DFT results

Task: estimate the BEEF-vdW result for Au1 Ni4 Pt5 (P4/mmm).
Answer: D(E) averaged from about 0.2 eV below to about 0.2 eV above E_F 1.220 states/eV per atom, near-E_F spin polarization -46.53 % and maximum atom-resolved spin moment 0.710 Bohr magnetons

Q: What does PBEsol+DMFT give for B1 C1 Fe1 Hf1 (P4/nmm) (+4.5% biaxial strain in the (001) plane) (remark: not the ground state)?
A: The largest paramagnetic-state d-shell local moment at long times is 0.882 Bohr magnetons, the max. instantaneous d moment is 1.916 Bohr magnetons and the ratio of the quasiparticle effective mass to the band mass is 2.107.

Task: estimate the PBEsol result for Lu1 O6 Sb1 Sr2 (C2/m).
Answer: atomic volume 14 Å^3/atom

Task: estimate the r2SCAN result for YIrP (P-6m2).
Answer: bulk elastic modulus 147 GPa